Computed values

| Compound | System | Method | Remark | Result |
|---|---|---|---|---|
| bare (0001) face of ruthenium | reaction SiH3(NiPr2) → SiH2(NiPr2)* + H* (SiH3(NiPr2) = (diisopropylamino)silane), 1.01 nm² supercell, gas pressure 10 Pa | transition-state theory on r2SCAN+rVV10 | this method missed its lab check on sticking probabilities; a lower, reacted state exists; an upper limit; no saddle was found | log10 of the reaction probability per collision (250 °C) 0.0 |
| Co–Tc pair (neutral atoms, isolated) | unrestricted formalism, lowest electronic state obtained | scalar-relativistic r2SCAN | - | expectation value of S² (0.25 Å apart) 2.00; expectation value of S² (0.3 Å apart) 0.00; expectation value of S² (0.35 Å apart) 2.01; expectation value of S² (0.4 Å apart) 2.01; expectation value of S² (0.45 Å apart) 2.02; expectation value of S² (0.5 Å apart) 2.02 |
| an antiparallel bilayer of MoSe2 in AbA BaB stacking | sites lettered from the bottom, anions in capitals | rev-vdW-DF2 | not checked against measurements | interlayer shear mode of rigid layers 18.2 cm-1; interlayer breathing mode of rigid layers 31.0 cm-1 |
| bond scission in CCC* to give C2* and a carbon adatom on the Ru/Si-terminated (110) facet of RuSi in its CsCl-type phase | - | RPBE//rev-vdW-DF2 | the barrier may be too low, as DFT didn't follow the whole path | activation barrier from the adsorbed reactant 1.78 eV |
| Mg-Ti co-doped wurtzite Al0.75Sc0.25N with 8.33% Mg and 8.33% Ti on the cation sites | no applied stress, one SQS realization with cell contents Al28Sc12Ti4Mg4N48 | DFT-PBEsol | the same calculation in r2SCAN+rVV10 missed its lab check | electromechanical coupling kt² 25.5 % |
| gas-phase dissociative ionization e⁻ + CuCp(NCMe) → Cu(NCMe) + Cp⁺ + 2 e⁻ | NCMe: acetonitrile | B2GP-PLYP-D3(BJ)//ωB97X-D3(BJ) | not checked against measurements | thermochemical threshold energy at 0 K 11.77 eV |
| gas-phase dissociation tBuCHO → (CH3)2CCHO + CH3 | parent molecule: 2,2-dimethylpropanal | r2SCAN-D4//ωB97X-D3(BJ) | not checked against measurements | bond dissociation energy at 0 K 2.70 eV |
| amorphous HfO2 with 6.7 OH per nm² | reaction O-H* + Ru(EtCp)2 → O-Ru(EtCp)* + EtCpH (Ru(EtCp)2 = bis(ethylcyclopentadienyl)ruthenium) at a full inhibitor layer of aniline (bound by aniline + OH* → C6H6N* + H2O; 4.2 per nm²), less one molecule per cell,, 1.19 nm² cell, gas at 10 Pa | transition-state theory on rev-vdW-DF2//r2SCAN+rVV10 | not checked against measurements; no saddle was found; one patch of a glass that a learned potential made; the products lie above the transition state; with estimated vibrations | log10 of the net rate per site in s⁻¹, ignoring competing reactions (150 °C) -15.9; log10 of the net rate per site in s⁻¹, ignoring competing reactions (250 °C) -12.4; log10 of the net rate per site in s⁻¹, ignoring competing reactions (350 °C) -10.4 |
| melt-quenched amorphous InGaZnO4 (quench rate 270 K/ps) | In atom (with a share of the trapped electrons; neighbours O at 2.07, 2.19, 2.19, 2.23 and 2.41 Å; nearest metal In at 2.84 Å; 3.82 Å from the defect) at an O vacancy holding one H (charge -1; as H on metal; the missing O was bonded to 2 In and 1 Zn; nearest metals In at 1.9 Å, In at 2.0 Å, In at 2.6 Å, Ga at 3.2 Å and Ga at 3.3 Å) | DFT (r2SCAN) | such values missed their lab check, which had only other elements; a learned potential made the glass; metals trap two of the electrons, and in HSE06 such forms are almost never as stable as charge +1; includes a lasting rearrangement of the glass | quadrupole coupling C_Q of ¹¹⁵In -127 MHz; field-gradient asymmetry η 0.37 |
| He–W pair (neutral atoms, isolated) | energy: CM frame, scattering: classical, potential: repulsive part, state: lowest found | scalar-relativistic LDA | not checked against measurements | momentum-transfer cross section (at 100 eV) 1.71 Å²; momentum-transfer cross section (at 300 eV) 0.899 Å²; momentum-transfer cross section (at 1000 eV) 0.388 Å²; momentum-transfer cross section (at 3000 eV) 0.156 Å² |
| dissociation of adsorbed CoH into adsorbed Co and adsorbed H on Al/Co-terminated CoAl(110) | - | optB88-vdW//rev-vdW-DF2 | the same calculation in rev-vdW-DF2 missed its lab check | activation barrier from the adsorbed reactant 0.03 eV |
| gaseous Ta(NEtMe)2⁺ | triplet, rearranged, cation of: bis(ethylmethylamido)tantalum | r2SCAN-D4//ωB97X-D3(BJ) | the singlet is spin-contaminated, so the true gap may differ much; a ground state's spin is unsure | electronic energy of the singlet relative to the triplet 0.12 eV |
| substitutional P on the Al sublattice at the Σ7 (321)/[-111] STGB in CsCl-type NiAl | 0.92 nm² per solute atom | DFT (r2SCAN) | not checked against measurements | segregation energy from a substitutional site in bulk NiAl (negative if bound) (most stable site) -1.02 eV |
| gas-phase reaction AlH2(nPr) → AlH2 + nPr | - | a collision-limit estimate on r2SCAN-D4//PBE0-D3(BJ) | not checked against measurements | log10 of an upper bound on the high-pressure rate constant in s⁻¹ (200 °C) -13.9; log10 of an upper bound on the high-pressure rate constant in s⁻¹ (300 °C) -8.3; log10 of an upper bound on the high-pressure rate constant in s⁻¹ (400 °C) -4.3 |
| amorphous SiO2 with 4.1 OH per nm² | reaction [C2H3O2]* + WCl5 → Cl* + [C2H3O2]WCl4 at a full inhibitor layer of acetic acid (bound by AcOH + OH* → C2H3O2* + H2O; 3.4 per nm²), 1.45 nm² cell, gas at 10 Pa | transition-state theory on r2SCAN+rVV10 | not checked against measurements; an unconfirmed saddle; one patch of a glass that a learned potential made; the slab has a lower form; with estimated vibrations | log10 of the net rate per site in s⁻¹, ignoring competing reactions (250 °C) -5.6; log10 of the net rate per site in s⁻¹, ignoring competing reactions (400 °C) -4.4; log10 of the net rate per site in s⁻¹, ignoring competing reactions (550 °C) -3.7 |
| the gas-phase dissociation GaMe2(NH2) → GaMe2 + NH2 | - | r2SCAN-D4//ωB97X-D3(BJ) | not checked against measurements | bond dissociation energy at 0 K 3.78 eV |